DFT results

PBEsol predicts that Co2B (I4/mcm, #140) (without spin polarization) has a lattice parameter a of 4.918 Å, a c-axis length of 4.094 Å, a crystallographic density Dx of 8.630 g/cm^3 and a mean nearest-neighbour distance of 2.085 Å. Experimentally, Co2B (CuAl2 type, I4/mcm) has a = 5.016, c = 4.22 Å (X-ray powder diffraction). Experimentally, Co2B (I4/mcm) has a density of 8100 kg/m³.
PBEsol gives Hf6Co4Cu5Au (Amm2) an atomic volume of 15 A^3/atom.
HSE12s predicts that Ag3Bi2 (C2/m) (on the lattice of Ag3In2) has a calculated bandgap energy of 0.0 eV.
r2SCAN predicts that MoTaCr2C4 (Cm, #8) has a density of states within about 0.4 eV of the Fermi energy of 0.520 states/eV per atom and a ΔE relative to the Pmm2 ordered structure (44% unlike pairs) of -9.471 meV per atom.
r2SCAN gives Pd2BaSb2 (I4/mmm, #139) (under uniaxial strain of +3.6% in the [100] direction, other dimensions fixed) a mean nearest-neighbour distance of 2.882 Å, a shortest Pd nearest-neighbour distance of 2.695 Å and a first-shell Pd bond distance (max.) of 2.739 Å.
MS1 gives Sn2GeSi5 (P1) a calculated bandgap energy of 0.6 eV.
PBEsol gives Sn4N5 (C2/m, #12) a lattice parameter a of 10.93 Å, a lattice constant b of 3.257 Å, a c-axis length of 8.250 Å, a crystallographic density Dx of 7.356 g/cm^3, a mean nearest-neighbour distance of 2.187 Å and a conventional unit-cell parameter β of 123.1 degrees.
MACE-MPA-0 (machine-learned potential) predicts that Al5Co2Ta (I4/mmm, #139) has an elastic stiffness c44 of 110.3 GPa, a Poisson's ratio from the Hill-averaged bulk and shear moduli of 0.241, a longitudinal acoustic velocity (polycrystalline average) of 6.510 km s⁻¹, a polycrystalline shear wave velocity of 3.803 km s⁻¹ and a Debye temperature (elastic) of 523.6 K.
HSE06 gives IrTa (Cmcm, #63) a calculated bandgap energy of 0.0 eV.
PBEsol gives Cd7Se6Te (R3m, #160) an atomic volume of 29 A^3/atom.
PET-OMAD-S+D3(BJ) (machine-learned potential) predicts that C10H6O6 (C2/c, #15) (4.5 GPa) (remark: without LO-TO splitting) has a highest optical phonon frequency at Γ of 3246 cm-1.
TASK gives Ni3Pd3Fe2 (Pm, #6) (-0.75% equibiaxial strain in (001)) a density of states within about 0.2 eV of the Fermi energy of 0.867 states/eV per atom, a spin polarization near EF of -71.42 % and a largest local magnetic moment (spin contribution) of 3.128 Bohr magnetons.
PET-OMat-S (machine-learned potential) predicts that La2BiTe (Cmme) has an atomic volume of 36 A^3/atom.
Stillinger-Weber (force field) gives ZnCdSe2 (Pna2_1, #33) an atomic volume of 25 A^3/atom.
LMBJ gives SbGaCl6 (R-3, #148) a calculated minimum direct energy gap of 3.014 eV.
PBEsol gives ZrTe3Se (Ama2, #40) a density of states within about 0.2 eV of the Fermi energy of 0.302 states/eV per atom, a G_Hill of 25.04 GPa, a Young's modulus (Voigt–Reuss–Hill average) of 58.85 GPa, a Poisson's ratio from the Hill-averaged bulk and shear moduli of 0.175, a longitudinal acoustic velocity (polycrystalline average) of 3.140 km s⁻¹ and a polycrystalline shear wave velocity of 1.971 km s⁻¹.
r2SCAN predicts that Si3GeC4 (Cm) (Cm order with 42% unlike pairs) has an atomic volume of 11 A^3/atom.
MS-B86bl gives Ta3ZrMg5 (C2, #5) a density of states within about 0.4 eV of the Fermi energy of 0.586 states/eV per atom.
r²SCAN+SOC gives Zn2Cu2Pd (R-3m, #166) an atomic volume of 13 A^3/atom.
SOGGA predicts that W11Ru (Immm) has a density of states within about 0.4 eV of the Fermi energy of 0.660 states/eV per atom.
HISS gives Mn2MgC (R3m, #160) a density of states within about 0.2 eV of the Fermi energy of 0.215 states/eV per atom, a spin polarization near EF of 31.14 % and a largest local magnetic moment (spin contribution) of 4.035 Bohr magnetons.
MACE-MPA-0 (machine-learned potential) predicts that TiZr3Sb4 (P-6m2, #187) (50% unlike-species pairs, P-6m2 ordering) has a G_Hill of 50.58 GPa, a Young's modulus (Voigt–Reuss–Hill average) of 128.6 GPa, a highest Γ-point phonon frequency of the simulation cell of 213.7 cm-1, an energy per atom referenced to the P3m1 atomic arrangement of -0.090 meV per atom, a Poisson's ratio from the Hill-averaged bulk and shear moduli of 0.271 and a longitudinal acoustic velocity (polycrystalline average) of 4.780 km s⁻¹.
PBEsol predicts that a sheet of AmOI has a largest local magnetic moment (spin contribution) of 5.321 Bohr magnetons.
LDA gives C5H11NO2 (P21/c) (at 4 GPa) (remark: doubtful) a hole effective mass mh* harmonically averaged over directions of 3.139 m0.